## ordered Sn0.25Ge0.75 (11-20) (R3m), 8.3 Å film, hydrogen-capped
PBEsol results
E_vac − E_CBM: 3.72 eV

## NiLa5Te2 (100) (Pbam), 8.1 Å film
HISS results
remark: doubtful: it includes the strain energy of another functional's geometry
surface energy per unit area: 0.62 J m⁻²

## Nb11Ta, thin (001)-oriented layer, about 15 Å thick, with Cr for the outermost Nb
PBEsol results
mean nearest-neighbor separation: 2.720 angstrom
distance between the outermost atomic planes: 12.33 angstrom
substituent–host nearest-neighbor distance in the film: 2.596 angstrom

## Pt3Mg5 (P-1), V_{Pt}^× defect (8-fold site), 32-atom cell, Pt-rich
WC results
remark: doubtful: it includes the strain energy of another functional's geometry
E_form: 1.79 eV

## SnGeTe2 (Fdd2), (100) surface, 15.1 Å film
HSE06 results
theoretical Eg (direct): 0.617 eV

## Y5PdIn4 (P4/mmm), (110) surface, 7.4 Å film
r2SCAN results
density of electronic states g(E) within roughly 0.2 eV on either side of the Fermi level: 0.796 states/eV per atom

## MgCa3O4 (Pmmm), Au_{Mg} defect, 1 in 4
HSE06 results
remark: doubtful
theoretical largest spacing between adjacent energy levels near the Fermi level: 1.820 eV

## Hf2TiSnS8 (P2/m)
SOGGA results
remark: doubtful: it includes the strain energy of another functional's geometry
formation energy per atom: -1.19 eV per atom

## IrScY (001) (Pnma), 12.8 Å film
vdW-DF3-opt2 results
density of electronic states g(E) within roughly 0.2 eV on either side of the Fermi level: 0.974 states/eV per atom

## YTi2Ir2 (I4/mmm), (100) surface, 6.3 Å film
HSE06 results
work function φ: 3.90 eV

## six-layer hexagonal RuBaO3, Mn_{Ru} defect (site 2 of 2), 1 in 6
HSE06 results
remark: doubtful: the run may have ended in a false, metastable or unconverged electronic or spin state
spin polarisation near the Fermi level: -49.66 %
total spin moment ms of the cell: 1 μ_B

## Pb4At7I (Cm)
rVV10 results
arithmetic mean of the Voigt and Reuss shear moduli: 7.13 GPa
VRH-averaged elastic modulus E: 18.80 GPa
Γ-point frequency of the computational cell's topmost phonon branch: 108.5 cm^-1
enthalpy of mixing ΔH_mix from the P63mc end members PbAt2 and PbI2: 0.367 meV/atom
isotropic Poisson ratio (VRH): 0.319
hole effective mass (harmonic mean over directions): 0.426 m_e

## ScSi2TaO8 (I-4), Al substituting for Sc, 1 in 4
HSE06 results
theoretical largest spacing between adjacent energy levels near the Fermi level: 5.333 eV
theoretical energy separation between the highest filled and lowest empty states: 5.333 eV

## Al4Ni3Rh (P4/mmm)
BLYP results
density of electronic states g(E) within roughly 0.2 eV on either side of the Fermi level: 0.360 states/eV per atom

## PdIr9W2 (P4/mmm), Cu_{Pd} defect, 1 in 4
r2SCAN results
lattice parameter a: 3.869 angstrom
cell parameter along the c axis: 11.55 angstrom
average distance from the dopant site to its 12 nearest neighbors: 2.748 angstrom
atomic volume change ΔΩ/Ω0: -0.340 %

## perite BiPbO2Cl (110), 15.3 Å film
HSE06 results
E_vac − E_CBM: 2.68 eV

## PbIn2ThTe4 (P2/m), Tl_{In} defect (site 1 of 2), 1 in 8
r²SCAN-L results
theoretical largest spacing between adjacent energy levels near the Fermi level: 0.755 eV
theoretical energy separation between the highest filled and lowest empty states: 0.755 eV

## Lu8CNO6 (Fm-3m)
WC results
remark: doubtful: it includes the strain energy of another functional's geometry
enthalpy of mixing ΔH_mix from the Pm-3m end members Lu4NO3 and Lu4CO3: -3.595 meV/atom

## Sn3PbTe4 (Cmmm), Bi_{Sn} defect (site 1 of 2), 1 in 12
r2SCAN results
lattice parameter a: 9.067 angstrom
b-axis length: 12.86 angstrom
cell parameter along the c axis: 4.539 angstrom
average distance from the dopant site to its 6 nearest neighbors: 3.179 angstrom
atomic volume change ΔΩ/Ω0: 0.280 %

## ordered Mg0.5Hg0.5O (R-3m), Cu_{Mg} defect, 1 in 13
r²SCAN+rVV10 results
substitutional energy: 5.22 eV

## Bi5Au3Sb (10-10) (P31m), 17.6 Å film
HSE06 results
work function φ: 4.11 eV

## BaLi2SiSTe3 (Cm)
r2SCAN results
polycrystalline transverse sound velocity: 1.855 km s⁻¹
elastic Debye temperature θD: 199.2 K

## V2PtTe6, Pt_{V}^× defect in a sheet, 27-atom cell
MS-B86bl results
density of electronic states g(E) within roughly 0.4 eV on either side of the Fermi level: 0.332 states/eV per atom
spin polarisation near the Fermi level: 32.02 %
maximum local spin moment: 1.749 μ_B

## AlPt4Sc2Si (Amm2), Ag_{Pt} defect (next to 2 Al, 4 Pt, 4 Sc and 1 Si), 1 in 24
N12 results
density of electronic states g(E) within roughly 0.4 eV on either side of the Fermi level: 0.354 states/eV per atom

## IrRhB2O6 (R-3)
HSE06 results
theoretical largest spacing between adjacent energy levels near the Fermi level: 3.004 eV
theoretical energy separation between the highest filled and lowest empty states: 3.004 eV

## VTiO4 (100) (Pmma), 3.8 Å film
r2SCAN results
magnetic moment: 0.17 μ_B/atom

## ordered MoSe1.5Te0.5 (P2/m)
r²SCAN+D3(BJ) results
electron effective mass m*: 0.60 m_e

## Sc2Se3 (R-3), Sn substituting for Sc (site 3 of 3), 1 in 16
HISS results
theoretical largest spacing between adjacent energy levels near the Fermi level: 0.971 eV
theoretical energy separation between the highest filled and lowest empty states: 0.483 eV
total spin moment ms of the cell: 1 μ_B
maximum local spin moment: 0.217 μ_B
measured: undoped Sc2Se3 (Fddd): band gap 2.13 eV

## Al5P2Sb3 (R3m), (11-20) surface, 8.3 Å film
rMS-RPBEl results
remark: doubtful: it includes the strain energy of another functional's geometry
surface energy per unit area: 0.49 J m⁻²

## V4NbB6 (Cmmm), Mo_{V} defect (site 2 of 2), 1 in 16
MACE-MPA-0 (machine-learned potential) results
substitutional energy: 0.53 eV

## Ni3V (P6_3/mmc)
SevenNet-l3i5 (machine-learned potential) results
formation energy per atom: -0.25 eV per atom

## Sn2BaO3 (Imma)
SevenNet-l3i5 (machine-learned potential) results
remark: doubtful: it relaxed to a cell whose proportions differ from the given one's by over 8%
formation energy per atom: -1.79 eV per atom